Calculated properties

GGA-PBE gives Ir₂CoRuSi₈ (space group P2/m) (+1.5% uniaxial strain along [010]) a density of states N(E) averaged over approximately EF ± 0.4 eV of 0.443 states/eV per atom, a strain energy per atom of 0.553 meV atom⁻¹ and a uniaxial stress (tension positive) of 0.725 GPa.
GGA-PBEsol gives β-pyrochlore W₂CsO₆ (+1% biaxial strain in the (001) plane) (remark: doubtful: the average over energy may be far from the value at the Fermi level itself, and can even change the other way) a density of states N(E) averaged over approximately EF ± 0.4 eV of 0.507 states/eV per atom.
GGA-PBEsol gives Ta3HfC2 (space group P63/mmc) (on the lattice of Ta3AlC2) a density of states N(E) averaged over approximately EF ± 0.4 eV of 0.549 states/eV per atom.
SCAN gives Re₂W₂S₃Se₅ (space group P3m1) a density of states N(E) averaged over approximately EF ± 0.4 eV of 0.410 states/eV per atom.
optB88-vdW predicts that Ni (nickel) (spins alternating (001) planes) (remark: doubtful) has a density of states N(E) averaged over approximately EF ± 0.4 eV of 2.102 states/eV per atom.
r²SCAN predicts that AlTi₂La₃O₉ (space group P4/mmm) (at 16 GPa) has a density of states N(E) averaged over approximately EF ± 0.4 eV of 0.252 states/eV per atom.
LDA predicts that MnSrSO₂ (space group P4/mmm) has a density of states N(E) averaged over approximately EF ± 0.4 eV of 0.349 states/eV per atom and a max. atomic spin moment ms of 2.337 μB.
GGA-PBEsol predicts that InMo₂Zr₂Te₈ (space group Imm2) (+0.5% biaxial strain in the (001) plane) has a density of states N(E) averaged over approximately EF ± 0.4 eV of 0.375 states/eV per atom and a max. atomic spin moment ms of 0.001 μB.